Simulation summary

* single Si atom adsorbed on TiN(111) with a monolayer of NH in the positions the next N layer would occupy: r²SCAN+rVV10 (remark: an idealized termination) shortest distance to an N atom at the transition state of the lowest-barrier hop 1.79 Å, height above the topmost atom of the clean surface at the saddle point of the lowest-barrier hop 0.33 Å, Bader charge at the transition state of the lowest-barrier hop 1.50 e, magnitude of the adatom's Hirshfeld magnetic moment (spin only) at the easiest hop's transition state 0.00 Bohr magnetons